An O atom (bonded to 1 In, 1 Ga and 1 Zn; 2.94 Å from the defect) at an O vacancy holding one H (charge +1; as H on metal; the missing O was bonded to 1 In, 1 Ga and 1 Zn; nearest metals Zn at 1.9 Å, In at 2.2 Å, Zn at 2.7 Å, Ga at 2.9 Å and In at 3.2 Å) in low-density amorphous InGaZnO4 (5.24 g/cm³) was studied in DFT-r2SCAN (remark: not checked against measurements; a learned potential made the glass; without the cell's charged background, about 0.2 eV higher per unit of positive charge; with the core hole its sign may differ), where its initial-state contribution to the O 1s binding energy shift from the average over O atoms in the defect-free film equals 0.32 eV and its initial-state O 1s core-level binding energy shift relative to the same atom in the defect-free structure equals 0.02 eV. Within DFT-r2SCAN, an O atom (bonded to 1 In and 3 Zn; 3.79 Å from the defect) at an O vacancy holding one H (charge +1; as H on metal; the missing O was bonded to 2 In and 1 Ga; nearest metals In at 2.0 Å, In at 2.4 Å, Ga at 2.4 Å, Ga at 3.2 Å and Zn at 3.5 Å) in amorphous indium gallium zinc oxide with an atomic ratio of In:Ga:Zn = 3:1:2 (remark: not checked against measurements; a learned potential made the glass; without the cell's charged background, about 0.2 eV higher per unit of positive charge; with the core hole its sign may differ) is found to have an initial-state contribution to the O 1s binding energy shift from the average over O atoms in the defect-free film of 0.12 eV and an initial-state O 1s core-level binding energy shift relative to the same atom in the defect-free structure of 0.14 eV. An O atom (bonded to 2 In and 1 Ga; 2.79 Å from the defect) at an O vacancy (charge 0; the missing O was bonded to 1 In and 3 Zn; nearest metals Zn at 1.5 Å, Zn at 1.6 Å, In at 2.0 Å, Zn at 3.1 Å and Ga at 3.6 Å) in amorphous indium gallium zinc oxide with an atomic ratio of In:Ga:Zn = 2:1:2 was studied in DFT-r2SCAN (remark: not checked against measurements; a learned potential made the glass; with the core hole its sign may differ), where its initial-state contribution to the O 1s binding energy shift from the average over O atoms in the defect-free film equals -0.05 eV and its initial-state O 1s core-level binding energy shift relative to the same atom in the defect-free structure equals -0.17 eV. An O atom (bonded to 1 Ga and 2 Zn; 2.63 Å from the defect) at interstitial H (charge -1; as H on metal; nearest metals Zn at 1.7 Å, Zn at 1.7 Å, Ga at 2.8 Å, Ga at 3.0 Å and Ga at 3.4 Å) in amorphous indium gallium zinc oxide with an atomic ratio of In:Ga:Zn = 1:3:2 was studied in DFT-r2SCAN (remark: not checked against measurements; a learned potential made the glass; usually not the lowest form at this charge; without the cell's charged background, about 0.2 eV higher per unit of positive charge; with the core hole its sign may differ), where its initial-state contribution to the O 1s binding energy shift from the average over O atoms in the defect-free film equals -0.30 eV and its initial-state O 1s core-level binding energy shift relative to the same atom in the defect-free structure equals -0.07 eV.